We ran PBEsol on the band of the symmetric C-H stretch of CH2 bonded to C and N (2 modes per cell) at the reacting site after the step O-H* + SiMe3(NEt2) → O-SiMe2(NEt2)* + CH4 on amorphous SiO2 with 4.1 OH per nm² (1.5 nm² cell) (remark: one small patch, and a learned potential made the glass; the product may have lower forms) and found that its avg. bond length (stretching bonds) is 1.108 angstrom.
We ran PBEsol on the band of the N-H stretch of weakly hydrogen-bonded NH bonded to two Si (one mode per cell) at the reacting site after the step N-H* + MoCl5 → N-MoCl4* + HCl on β-Si3N4(0001) covered with NH2 (6.0 nm⁻²) and NH (6.0 nm⁻²) (computational cell 1.5 nm² in area) (remark: other bonds also changed, which the equation doesn't show; the product may have lower forms) and found that its avg. bond length (stretching bonds) is 1.028 angstrom.
We ran r2SCAN+rVV10 on the band of the Al-O stretch of O bonded to two Al and Hf (mixed with the Al-O stretch of O bonded to three Al and Hf; one mode per cell) at the reacting site before the step HfCl3* → HfCl2* + Cl* (earlier: HfCl4 dissociates at its bond to Cl) on bare α-Al2O3(0001) (1.4 nm² cell) (remark: other bonds also changed, which the equation doesn't show) and found that its avg. bond length (stretching bonds) is 1.783 angstrom and its bond-projected interatomic force constant in Cartesian coordinates is 12.8 eV/Å².
We ran rev-vdW-DF2 on the band of the Si-O stretch of OH bonded to Hf and Si (2 modes per cell) at the reacting site after the step O-H* + HfCl4 → O-HfCl3* + HCl on 4H-SiC(0001) surface with each topmost Si atom terminated by one OH group (computational cell 1.0 nm² in area) (remark: an idealized termination; the product may have lower forms) and found that its avg. bond length (stretching bonds) is 1.712 angstrom.
When the band of the O-H stretch of weakly hydrogen-bonded OH bonded to Hf (one mode per cell) at the reacting site after the step O-H* + RuCp2 → O-Ru(C5H5)* + CpH on hydroxylated m-HfO2(-111) with 2.3 terminal and 2.3 bridging OH groups per nm² (computational cell 1.3 nm² in area) is calculated with r2SCAN+rVV10 (remark: the product may have lower forms), the avg. bond length (stretching bonds) is 0.963 angstrom, the bond-projected interatomic force constant in Cartesian coordinates is 48.5 eV/Å² and the H···C hydrogen-bond length is 2.41 angstrom.
We ran r2SCAN+rVV10 on the band of the antisymmetric C-H stretch of CH3 bonded to Ga (4 modes per cell) at the reacting site after the step GaMe3 → GaMe2* + Me* on clean Ir(111) (computational cell 1.0 nm² in area) (remark: the product may have lower forms) and found that its avg. bond length (stretching bonds) is 1.092 angstrom and its bond-projected interatomic force constant in Cartesian coordinates is 30.6 eV/Å².
We ran rev-vdW-DF2 on the band of the antisymmetric Ru-C stretch of CH bonded to two C and Ru (mixed with the skeletal bend at CH bonded to two C and Ru; 2 modes per cell) at the reacting site after the step RuCp2 → C10H9Ru* + H* (RuCp2 dissociates at a C-H bond of a ring) on clean Ru(0001) (computational cell 1.0 nm² in area) (remark: the product may have lower forms) and found that its avg. bond length (stretching bonds) is 2.188 angstrom.
When the band of the Ga-O stretch of O bonded to Ga and Zn (mixed with the motion of the slab's own bonds; Zn-O stretch of O bonded to Ga and Zn; one mode per cell) at the reacting site after the step O-H* + O-ZnEt* → (O)2Zn* + C2H6 (earlier: ZnEt2 binds at O-H and loses Et as C2H6) on a-InGaZnO4 (6.9 OH/nm²) (computational cell 1.2 nm² in area) is calculated with r2SCAN+rVV10 (remark: one small patch, and a learned potential made the glass; the product may have lower forms), the avg. bond length (stretching bonds) is 1.822 angstrom, the bond-projected interatomic force constant in Cartesian coordinates is 16.2 eV/Å² and the share of the assigned vibration in the band is 40 %.
When the band of the Mo-C stretch of C bonded to three Mo, O and W (the lower in wavenumber of 2 such; one mode per cell) at the reacting site after the step W(CO)6 → W(CO)5* + CO* on clean Mo(110) (computational cell 1.1 nm² in area) is calculated with PBEsol (remark: the product may have lower forms), the avg. bond length (stretching bonds) is 2.256 angstrom.
We ran PBEsol on the band of the antisymmetric Si-C stretch of C bonded to four Si (mixed with the rock of SiH3 bonded to C; one mode per cell) at the reacting site after the step SiH4(g) → SiH3* + H* (at the two atoms of one dimer (bare Si and bare C)) on bare Si(001)-2×1 (computational cell 2.4 nm² in area) (remark: another conformer than in r2SCAN+rVV10; the product may have lower forms) and found that its avg. bond length (stretching bonds) is 1.939 angstrom.
We ran PBEsol on the band of the antisymmetric N-C stretch of CH3 bonded to N (mixed with the rock of CH3 bonded to N; the higher in wavenumber of 2 such; 4 modes per cell) at the reacting site after the step Hf(NMe2)4 → Hf(NMe2)3* + NMe2* on bare buckled-dimer Ge(100)-p(2×2) surface (computational cell 1.3 nm² in area) (remark: another conformer than in r2SCAN+rVV10; the product may have lower forms) and found that its avg. bond length (stretching bonds) is 1.448 angstrom.
When the band of the O-H stretch of weakly hydrogen-bonded OH bonded to three La (the higher in wavenumber of 2 such; one mode per cell) on hydroxylated hexagonal La2O3(0001), with 10.0 OH per nm² (1.2 nm² cell) is calculated with rev-vdW-DF2 (remark: one of several forms of this termination), the avg. bond length (stretching bonds) is 0.973 angstrom.
We ran rev-vdW-DF2 on the band of the Ti-O stretch of OH bonded to two Sr and Ti (mixed with the symmetric Sr-O stretch of OH bonded to two Sr and Ti; skeletal bend at OH bonded to two Sr and Ti; 3 modes per cell) on hydroxylated tetragonal SrTiO3(001), SrO-ended, with 3.3 OH that bridge two Sr and 3.3 lattice OH per nm² (1.2 nm² cell) (remark: the real surface's full reconstruction is left out) and found that its avg. bond length (stretching bonds) is 2.105 angstrom.
We ran PBEsol on the band of the Hf-Cl stretch of Cl bonded to Hf (the lower in wavenumber of 2 such; one mode per cell) at the reacting site after the step HfCl4 → HfCl3* + Cl* on bare C-type (bixbyite) In2O3(111) (computational cell 1.8 nm² in area) (remark: the product may have lower forms) and found that its avg. bond length (stretching bonds) is 2.354 angstrom.
We ran PBEsol on the band of the antisymmetric Zn-F stretch of F bonded to three Zn (mixed with the skeletal bend at Zn bonded to four F and O; skeletal bend at Zn bonded to two F and two O; 10 modes per cell) on fluorinated wurtzite ZnO(10-10), with 11.9 F per nm² (computational cell 1.3 nm² in area) and found that its avg. bond length (stretching bonds) is 2.019 angstrom.
When the band of the symmetric C-H stretch of CH3 bonded to N (2 modes per cell) at the reacting site after the step SiMe3(NMe2) → SiMe3* + NMe2* on bare Cu(111) (0.9 nm² cell) is calculated with r2SCAN+rVV10 (remark: the product may have lower forms), the avg. bond length (stretching bonds) is 1.102 angstrom and the bond-projected interatomic force constant in Cartesian coordinates is 26.7 eV/Å².